Simulation summary

compound	space group	case	theory	remark	⁸⁹Y Fermi contact coupling a_iso [MHz]	⁸⁹Y dipolar hyperfine coupling constant T (A∥ = A_iso + 2T) [MHz]
cubic yttria	No. 206	titanium at the yttrium position, charge 0, spin 1/2, on the Y site with 6 O at a mean 2.28 Å, about S6 symmetry, nucleus: Y with 6 O at 2.25 to 2.32 Å, 3.46 Å from the atom with the most spin, mean of 6 alike	PBEsol on HSE06 geometries	hardly checked against measurements for such a metal; the isotropic part lacks core polarization	-2.39	-0.08
HZO (HfZrO₄)	No. 7	tungsten–yttrium complex (W(Hf)–Y(Hf)), polar orthorhombic phase, Hf and Zr in alternate (001) planes, charge 0, spin 1/2, about C1 symmetry, nucleus: Y with 7 O at 2.15 to 2.36 Å, part of the defect, 3.8 Å from the atom with the most spin	PBEsol on HSE06 geometries	hardly checked against measurements for such a metal; the isotropic part lacks core polarization	-0.18	-0.07
m-hafnia	-	scandium–yttrium complex (Sc(Hf)–Y(Hf)), charge -1, spin 1/2, about C1 symmetry, nucleus: Y with 7 O at 2.18 to 2.37 Å, part of the defect, 3.63 Å from the atom with the most spin	hybrid DFT (HSE06)	this charge is never the stable one; the isotropic part lacks core polarization	0.54	0.06
α-quartz GeO2	P3121	Y on Ge's site next to a vacancy of O, charge 0, spin 1/2, about C1 symmetry, nucleus: Y with 6 O at 2.07 to 3.01 Å, part of the defect, 3.47 Å from the atom with the most spin	DD-PBE0 on HSE06 geometries	this charge is never the stable one; the isotropic part lacks core polarization	-3.22	-0.36